Simulation summary

With optB88-vdW//rev-vdW-DF2, we obtain for the reaction MoBr4* → MoBr3* + Br* on Mo(110) precovered with 10.7 CO per nm² (1.12 nm² cell) (remark: the same calculation in rev-vdW-DF2 missed its lab check on clean surfaces' barriers; the clean surface's value is doubtful; it binds differently on the clean surface) a change in apparent activation energy relative to the clean surface, both measured from the gas phase of 4.81 eV.
With optB88-vdW//rev-vdW-DF2, we obtain for the reaction Rh(EtCp)(chd)* + O* → Rh(cyclo[CH2CHCHCHCHCH])(EtCp)* + OH* on Rh(211) precovered with 7.9 O per nm² (1.78 nm² cell, chd: 1,3-cyclohexadiene) (remark: the same calculation in rev-vdW-DF2 missed its lab check on clean surfaces' barriers; the surface itself rearranges; the layer rearranges into a higher form than its reference, and a lower one may exist; the barrier may be too low, as DFT didn't follow the whole path; the clean surface's cell may differ in width) a change in apparent activation energy relative to the clean surface, both measured from the gas phase of 1.82 eV.
With rev-vdW-DF2, we obtain for the reaction (CH3)2NNH2* → N(CH3)2* + NH2* on Ru(0001) precovered with 1.9 (MeCp) per nm² (1.59 nm² cell) (remark: this method missed its lab check on clean surfaces' barriers; the clean surface's cell may differ in width) a change in apparent activation energy relative to the clean surface, both measured from the gas phase of 0.51 eV.
With optB88-vdW//rev-vdW-DF2, we obtain for the reaction Ir(MeCp)(cod)* → Ir(cyclo[CCH2CH2CHCHCH2CH2CH])(MeCp)* + H* on Ir(111) precovered with 3.7 N per nm² (1.61 nm² cell, cod: 1,5-cyclooctadiene) (remark: the same calculation in rev-vdW-DF2 missed its lab check on clean surfaces' barriers; the clean surface's cell may differ in width; the clean surface's value is doubtful) a change in apparent activation energy relative to the clean surface, both measured from the gas phase of 0.04 eV.
With r²SCAN+rVV10//rev-vdW-DF2, we obtain for the reaction Ti(N(CH3)2)4* → Ti(CH3NCH2)(N(CH3)2)3* + H* on Si-terminated C54-TiSi2(111) precovered with 7.7 CH3 per nm² (1.82 nm² cell) (remark: the same calculation in rev-vdW-DF2 missed its lab check on clean surfaces' barriers; the surface itself rearranges; it binds differently on the clean surface) a change in apparent activation energy relative to the clean surface, both measured from the gas phase of 1.95 eV.
Calculations on the reaction CoCp(CO)2* → Co(cyclo[CCHCHCHCH])(CO)2* + H* on Co/Si-terminated CoSi(100) precovered with 6.4 Cl per nm² (1.56 nm² cell) with optB88-vdW//rev-vdW-DF2 (remark: the same calculation in rev-vdW-DF2 missed its lab check on clean surfaces' barriers) yield a change in apparent activation energy relative to the clean surface, both measured from the gas phase of 1.52 eV.
Calculations on SiH3N(CH3)2* → SiH2N(CH3)2* + H* over Si-terminated tetragonal WSi2(112) in the presence of 9.6 CO per nm² (1.24 nm² cell) with optB88-vdW//rev-vdW-DF2 (remark: the same calculation in rev-vdW-DF2 missed its lab check on clean surfaces' barriers; the layer has a lower arrangement that the search missed; the barrier may be far too high, as the path may not begin at the reactant's lowest pose; the saddle has no imaginary mode on a rigid slab; the surface itself rearranges; counts from the reactant's rearranged layer; the search may have missed a lower arrangement of the layer; may include a further rebuilding of the surface; the layer is metastable) yield a change in apparent activation energy relative to the clean surface, both measured from the gas phase of 1.00 eV.